triclinic Cs2Sb3O13P3 (P-1) by r2SCAN with spin–orbit coupling -> valence spin splitting 0.00 meV, valence spin splitting coefficient α 0.00 eV Å, conduction spin splitting 0.00 meV, conduction spin splitting coefficient α 0.00 eV Å
orthorhombic IrRu (Pmma), 193Ir Mössbauer effect by DFT-r2SCAN -> isomer shift against Ir metal (Ir) 0.70 mm/s
BaSnGe3O9 (P-6c2) by DFT-r2SCAN -> electron mass (in the ab plane) 0.42 m_e, electron mass (along c) 0.37 m_e
rhombohedral In (R-3m) by DFT-r2SCAN -> states at the Fermi level 0.46 per eV per atom
rhombohedral C24H31BN9Tl (R3m) by r2SCAN+rVV10 -> hole mass (in the ab plane) 1.1 m_e, hole mass (along c) 3.9 m_e
triclinic BaCuC2O6 (P-1) by r2SCAN+U -> energy above hull 23 meV/atom, density 4.13 g/cm³
tetragonal Na2KPS4 (I-42m) by r2SCAN+rVV10 -> electron mass (in the ab plane) 0.77 m_e, electron mass (along c) 0.59 m_e
tetragonal Nb5S2 (I4/mmm) by r2SCAN+rVV10 -> bulk modulus 110 GPa
monoclinic BiY4As2Te (P2/m) by r2SCAN+rVV10 -> elastic constant (C46) 20.1 GPa
triclinic Rb2AgBF6 (P1) by r2SCAN shifted to the HSE06 gap -> refractive index at long wavelengths 1.45, electronic permittivity 2.11, refractive index at 589 nm 1.46, birefringence at long wavelengths 0.003, birefringence at 589 nm 0.003, Abbe number 76
monoclinic Sn3BaGe (Cm), 119Sn Mössbauer effect by DFT-r2SCAN -> mean isomer shift against CaSnO3 or SnO2 2.51 mm/s
trigonal MnSrTeO6 (P312) by DFT-HSE06 -> sizes of the largest moments within atomic spheres (Mn) 2.64 μB
orthorhombic ZrSc3 (Imm2) by DFT-r2SCAN -> states at the Fermi level 1.09 per eV per atom
monoclinic HfAg2Te3 (C2/m) by r2SCAN+rVV10 -> calculated least direct gap with spin-orbit coupling 0.73 eV
cubic TaTi7N8 (Fm-3m) by DFT-r2SCAN -> permittivity at 633 nm (ε1) -12, permittivity at 633 nm (ε2) 2.5
tetragonal Rh2MnTi (P4/mmm) by DFT-r2SCAN -> bulk modulus 190 GPa
U2H2BrCl3 (P3m1) by r2SCAN+rVV10 shifted to the HSE06 gap -> refractive index at long wavelengths 2.10, electronic permittivity 4.42, refractive index at 589 nm 2.26, birefringence at long wavelengths 0.206, birefringence at 589 nm 0.324, onset of direct absorption at 1 per μm 2.38 eV
tetragonal CuPd9Fe2 (P4/mmm) by DFT-r2SCAN -> states at the Fermi level per eV per atom of its element (Fe 3d) 0.55, states at the Fermi level per eV per atom of its element (Pd 4d) 0.73, states at the Fermi level per eV per atom of its element (Cu 3d) 0.26
Sc4PdPtCu2 (R-3m) by DFT-r2SCAN -> interband ε2 (0.5 eV) 84, interband ε2 (0.75 eV) 32, interband ε2 (1 eV) 17, interband ε2 (1.25 eV) 9.1, interband ε2 (1.5 eV) 5.9, interband ε2 (2 eV) 5.5
hexagonal Sc3Se4O12F (P63) by DFT-r2SCAN -> mean Bader basin volume (Sc) 8.5 Å³, mean Bader basin volume (Se) 16.5 Å³, mean Bader basin volume (O) 13.9 Å³, mean Bader basin volume (F) 11.9 Å³
orthorhombic CuZr (Pnma) by DFT-r2SCAN -> width of hyperbolic range 0.00 eV, mean interband ε2 from 800 to 2500 nm 41
hexagonal Ga3MnSc3Si2 (P-62m) by DFT-r2SCAN -> calculated band gap 0.0 eV
trigonal Cu2MgYSi2 (P-3m1) by DFT-r2SCAN -> nearest neighbours (Cu–Si) 2.38 Å, nearest neighbours (Mg–Cu) 2.70 Å, nearest neighbours (Y–Si) 2.98 Å
C9H6IN (P21/c) by DFT-HSE06 -> calculated band gap 3.2 eV